First-principles data

We ran r²SCAN with a full core hole on an O atom (neighbours Ga at 1.89 Å (which has 4 O), Zn at 1.99 Å (4 O), Zn at 2.00 Å (4 O), Zn at 2.11 Å (4 O)) in amorphous Ga-Zn-O with Ga:Zn = 1:2 (melt-quench model no. 6, without defects, 1 eV smearing, energy calibration from the experimental ZnO peak position) (remark: such values missed their lab check; a learned potential made the glass) and found that its onset of the O K-edge absorption (where the cross-section reaches 0.25 Mb) is 532.57 eV, its centroid of the O K-edge absorption (over 528 to 548 eV) is 538.58 eV, its peak energy of the O K-edge absorption (1st of 3 peaks) is 534.2 eV, its peak energy of the O K-edge absorption (2nd of 3 peaks) is 536.2 eV and its peak energy of the O K-edge absorption (3rd of 3 peaks) is 546.1 eV.
We ran r²SCAN with a full core hole on an O atom (neighbours In at 2.01 Å (which has 5 O), In at 2.02 Å (5 O), In at 2.11 Å (6 O)) in amorphous In-Zn-O with In:Zn = 5:1 (quenched structure 7 without defects, reorganized into a lower-energy form, spectrum broadened by 1 eV, energy scale aligned using the measured ZnO peak) (remark: such values missed their lab check; a learned potential made the glass) and found that its onset of the O K-edge absorption (where the cross-section reaches 0.25 Mb) is 531.63 eV, its centroid of the O K-edge absorption (over 528 to 548 eV) is 538.28 eV, its peak energy of the O K-edge absorption (1st of 4 peaks) is 533.3 eV, its peak energy of the O K-edge absorption (2nd of 4 peaks) is 534.8 eV, its peak energy of the O K-edge absorption (3rd of 4 peaks) is 539.3 eV and its peak energy of the O K-edge absorption (4th of 4 peaks) is 546.8 eV.
We ran r²SCAN with a full core hole on the mean spectrum of 8 random O atoms in InGaZnO4 quenched into the amorphous state at 3 K ps⁻¹ (melt-quench model no. 5, without defects, 1 eV smearing, energy calibration from the experimental ZnO peak position) (remark: such values missed their lab check; a learned potential made the glass) and found that its onset of the O K-edge absorption (where the cross-section reaches 0.25 Mb) is 531.94 eV, its centroid of the O K-edge absorption (over 528 to 548 eV) is 538.58 eV and its peak energy of the O K-edge absorption (the only peak) is 534.6 eV.
We ran r²SCAN with half a core hole on an O atom (neighbours Ga at 1.86 Å (which has 4 O), In at 2.11 Å (5 O), In at 2.11 Å (6 O); 2.78 Å from the defect) at an O vacancy (charge +2; the missing O was bonded to 3 In and 1 Ga; nearest metals In at 2.4 Å, Ga at 2.5 Å, In at 2.5 Å, In at 2.6 Å and Ga at 3.3 Å) in amorphous In-Ga-O with In:Ga = 2:1 (broadening = 1 eV, energy calibrated to expt. ZnO peak) (remark: such values missed their lab check; a learned potential made the glass; includes a lasting rearrangement of the glass) and found that its onset of the O K-edge absorption (where the cross-section reaches 0.25 Mb) is 531.57 eV, its centroid of the O K-edge absorption (over 528 to 548 eV) is 538.74 eV, its peak energy of the O K-edge absorption (1st of 3 peaks) is 533.8 eV, its peak energy of the O K-edge absorption (2nd of 3 peaks) is 538.4 eV and its peak energy of the O K-edge absorption (3rd of 3 peaks) is 541.9 eV.
We ran r²SCAN with half a core hole on an O atom (neighbours Zn at 1.89 Å (which has 4 O), Zn at 1.91 Å (4 O), Zn at 2.01 Å (4 O), Zn at 2.03 Å (4 O)) in amorphous Ga-Zn-O with Ga:Zn = 1:1 (melt-quench model no. 3, without defects, 1 eV smearing, energy calibration from the experimental ZnO peak position) (remark: such values missed their lab check; a learned potential made the glass) and found that its onset of the O K-edge absorption (where the cross-section reaches 0.25 Mb) is 531.87 eV, its centroid of the O K-edge absorption (over 528 to 548 eV) is 539.05 eV, its peak energy of the O K-edge absorption (1st of 2 peaks) is 534.0 eV and its peak energy of the O K-edge absorption (2nd of 2 peaks) is 537.9 eV.
We ran r²SCAN with half a core hole on an O atom (neighbours Ga at 1.84 Å (which has 4 O), Ga at 1.87 Å (5 O), Ga at 1.89 Å (6 O)) in amorphous In-Ga oxide (In:Ga = 1:2) (defect-free, quenched sample 6, 1 eV broadening, energy scale calibrated to ZnO's measured peak) (remark: such values missed their lab check; a learned potential made the glass) and found that its onset of the O K-edge absorption (where the cross-section reaches 0.25 Mb) is 533.00 eV, its centroid of the O K-edge absorption (over 528 to 548 eV) is 540.00 eV, its peak energy of the O K-edge absorption (1st of 2 peaks) is 534.8 eV and its peak energy of the O K-edge absorption (2nd of 2 peaks) is 541.9 eV.
When an O atom (neighbours Ga at 1.86 Å (which has 4 O), In at 2.05 Å (5 O), In at 2.16 Å (5 O)) in amorphous In-Ga-Zn oxide (In:Ga:Zn = 1:4:1) (defect-free, quenched sample 7, 1 eV broadening, energy scale calibrated to ZnO's measured peak) is calculated with LAK with a full core hole on r²SCAN geometries (remark: such values missed their lab check; a learned potential made the glass), the onset of the O K-edge absorption (where the cross-section reaches 0.25 Mb) is 531.83 eV, the centroid of the O K-edge absorption (over 528 to 548 eV) is 538.50 eV, the peak energy of the O K-edge absorption (1st of 4 peaks) is 532.8 eV, the peak energy of the O K-edge absorption (2nd of 4 peaks) is 534.8 eV, the peak energy of the O K-edge absorption (3rd of 4 peaks) is 536.7 eV and the peak energy of the O K-edge absorption (4th of 4 peaks) is 546.8 eV.
When an O atom (neighbours Ga at 1.82 Å (which has 4 O), Zn at 1.95 Å (5 O), Zn at 2.06 Å (4 O), In at 2.14 Å (6 O)) in amorphous In-Ga-Zn-O (In:Ga:Zn = 2:1:3) (melt-quench model no. 5, without defects, 1 eV smearing, energy calibration from the experimental ZnO peak position) is calculated with r²SCAN with a full core hole (remark: such values missed their lab check; a learned potential made the glass), the onset of the O K-edge absorption (where the cross-section reaches 0.25 Mb) is 532.78 eV, the centroid of the O K-edge absorption (over 528 to 548 eV) is 539.06 eV, the peak energy of the O K-edge absorption (1st of 3 peaks) is 534.6 eV, the peak energy of the O K-edge absorption (2nd of 3 peaks) is 538.3 eV and the peak energy of the O K-edge absorption (3rd of 3 peaks) is 542.1 eV.
When an O atom (neighbours Ga at 1.84 Å (which has 4 O), Ga at 1.86 Å (4 O), In at 2.16 Å (5 O); 3.61 Å from the defect) at an O vacancy (charge +2; the missing O was bonded to 1 In and 2 Ga; nearest metals Ga at 1.8 Å, In at 1.9 Å, Ga at 2.9 Å, Ga at 3.2 Å and In at 3.7 Å) in amorphous In-Ga-O with In:Ga = 1:1 (broadening = 1 eV, energy calibrated to expt. ZnO peak) is calculated with r²SCAN with half a core hole (remark: such values missed their lab check; a learned potential made the glass), the onset of the O K-edge absorption (where the cross-section reaches 0.25 Mb) is 532.54 eV, the centroid of the O K-edge absorption (over 528 to 548 eV) is 539.14 eV, the peak energy of the O K-edge absorption (1st of 4 peaks) is 534.6 eV, the peak energy of the O K-edge absorption (2nd of 4 peaks) is 536.9 eV, the peak energy of the O K-edge absorption (3rd of 4 peaks) is 539.3 eV and the peak energy of the O K-edge absorption (4th of 4 peaks) is 546.2 eV.
When an O atom (neighbours Zn at 1.99 Å (which has 4 O), In at 2.10 Å (6 O), In at 2.23 Å (6 O), In at 2.28 Å (5 O)) in amorphous In-Zn-O with In:Zn = 1:1 (melt-quench model no. 5, without defects, 1 eV smearing, energy calibration from the experimental ZnO peak position) is calculated with r²SCAN with half a core hole (remark: such values missed their lab check; a learned potential made the glass), the onset of the O K-edge absorption (where the cross-section reaches 0.25 Mb) is 531.68 eV, the centroid of the O K-edge absorption (over 528 to 548 eV) is 538.33 eV, the peak energy of the O K-edge absorption (1st of 2 peaks) is 533.9 eV and the peak energy of the O K-edge absorption (2nd of 2 peaks) is 537.3 eV.
When an O atom (neighbours Ga at 1.85 Å (which has 4 O), Ga at 2.02 Å (4 O), Ga at 2.06 Å (5 O), Ga at 2.13 Å (6 O)) in amorphous Ga-Zn-O with Ga:Zn = 5:1 (melt-quench model no. 8, without defects, 1 eV smearing, energy calibration from the experimental ZnO peak position) is calculated with LAK with a full core hole on r²SCAN geometries (remark: such values missed their lab check; a learned potential made the glass), the onset of the O K-edge absorption (where the cross-section reaches 0.25 Mb) is 533.14 eV, the centroid of the O K-edge absorption (over 528 to 548 eV) is 538.74 eV, the peak energy of the O K-edge absorption (1st of 3 peaks) is 534.7 eV, the peak energy of the O K-edge absorption (2nd of 3 peaks) is 538.6 eV and the peak energy of the O K-edge absorption (3rd of 3 peaks) is 542.3 eV.
We ran r²SCAN with half a core hole on an O atom (neighbours Ga at 1.83 Å (which has 4 O), Ga at 1.88 Å (4 O), Ga at 1.92 Å (5 O); 2.4 Å from the defect) at an O vacancy (charge 0; the missing O was bonded to 2 In and 2 Ga; nearest metals In at 1.9 Å, Ga at 2.2 Å, In at 2.3 Å, Ga at 2.4 Å and In at 2.9 Å) in amorphous In-Ga-Zn oxide (In:Ga:Zn = 3:2:1) (1 eV broadening, energy scale calibrated to ZnO's measured peak) (remark: such values missed their lab check; a learned potential made the glass) and found that its onset of the O K-edge absorption (where the cross-section reaches 0.25 Mb) is 532.82 eV, its centroid of the O K-edge absorption (over 528 to 548 eV) is 539.30 eV, its peak energy of the O K-edge absorption (1st of 2 peaks) is 537.8 eV and its peak energy of the O K-edge absorption (2nd of 2 peaks) is 541.3 eV.
When an O atom (of a hydroxyl; neighbours Zn at 1.91 Å (which has 4 O), Ga at 2.03 Å (5 O); H at 0.974 Å; 0.97 Å from the defect) at interstitial H (charge +1; as a hydroxyl; nearest metals Zn at 2.4 Å, Zn at 2.5 Å, Ga at 2.6 Å, Zn at 2.7 Å and Ga at 3.0 Å) in amorphous Ga-Zn-O with Ga:Zn = 2:1 (broadening = 1 eV, energy calibrated to expt. ZnO peak) is calculated with r²SCAN with half a core hole (remark: such values missed their lab check; a learned potential made the glass; includes a lasting rearrangement of the glass), the onset of the O K-edge absorption (where the cross-section reaches 0.25 Mb) is 533.68 eV, the centroid of the O K-edge absorption (over 528 to 548 eV) is 540.06 eV and the peak energy of the O K-edge absorption (the only peak) is 538.8 eV.
We ran r²SCAN with half a core hole on the mean spectrum of 8 random O atoms in amorphous In-Ga-O with In:Ga = 1:5 (melt-quench model no. 7, without defects, 1 eV smearing, energy calibration from the experimental ZnO peak position) (remark: such values missed their lab check; a learned potential made the glass) and found that its onset of the O K-edge absorption (where the cross-section reaches 0.25 Mb) is 532.29 eV, its centroid of the O K-edge absorption (over 528 to 548 eV) is 539.34 eV, its peak energy of the O K-edge absorption (1st of 2 peaks) is 535.0 eV and its peak energy of the O K-edge absorption (2nd of 2 peaks) is 539.0 eV.
When an O atom (neighbours Ga at 1.87 Å (which has 4 O), In at 2.13 Å (6 O), In at 2.35 Å (6 O), In at 2.43 Å (5 O)) in amorphous In-Ga-Zn-O (In:Ga:Zn = 5:1:6) (melt-quench model no. 7, without defects, 1 eV smearing, energy calibration from the experimental ZnO peak position) is calculated with LAK with a full core hole on r²SCAN geometries (remark: such values missed their lab check; a learned potential made the glass), the onset of the O K-edge absorption (where the cross-section reaches 0.25 Mb) is 531.53 eV, the centroid of the O K-edge absorption (over 528 to 548 eV) is 538.37 eV, the peak energy of the O K-edge absorption (1st of 3 peaks) is 533.4 eV, the peak energy of the O K-edge absorption (2nd of 3 peaks) is 535.5 eV and the peak energy of the O K-edge absorption (3rd of 3 peaks) is 537.8 eV.
We ran LAK with a full core hole on r²SCAN geometries on an O atom (neighbours Ga at 1.84 Å (which has 4 O), Ga at 1.91 Å (4 O), Ga at 2.01 Å (3 O); 2.95 Å from the defect) at an O vacancy (charge 0; the missing O was bonded to 3 Ga; nearest metals Ga at 1.4 Å, Ga at 1.5 Å, Ga at 2.3 Å, Ga at 3.3 Å and Ga at 3.3 Å) in non-crystalline Ga2O3 (broadening = 1 eV, energy calibrated to expt. ZnO peak) (remark: such values missed their lab check; a learned potential made the glass) and found that its onset of the O K-edge absorption (where the cross-section reaches 0.25 Mb) is 532.37 eV, its centroid of the O K-edge absorption (over 528 to 548 eV) is 538.37 eV, its peak energy of the O K-edge absorption (1st of 3 peaks) is 535.6 eV, its peak energy of the O K-edge absorption (2nd of 3 peaks) is 538.6 eV and its peak energy of the O K-edge absorption (3rd of 3 peaks) is 540.5 eV.
When an O atom (neighbours Zn at 1.94 Å (which has 4 O), Zn at 1.97 Å (5 O), In at 2.04 Å (6 O)) in amorphous In-Ga-Zn-O (In:Ga:Zn = 2:2:1) (melt-quench model no. 8, without defects, 1 eV smearing, energy calibration from the experimental ZnO peak position) is calculated with r²SCAN with a full core hole (remark: such values missed their lab check; a learned potential made the glass), the onset of the O K-edge absorption (where the cross-section reaches 0.25 Mb) is 531.15 eV, the centroid of the O K-edge absorption (over 528 to 548 eV) is 538.68 eV, the peak energy of the O K-edge absorption (1st of 6 peaks) is 533.6 eV, the peak energy of the O K-edge absorption (2nd of 6 peaks) is 535.7 eV, the peak energy of the O K-edge absorption (3rd of 6 peaks) is 538.0 eV and the peak energy of the O K-edge absorption (4th of 6 peaks) is 539.5 eV.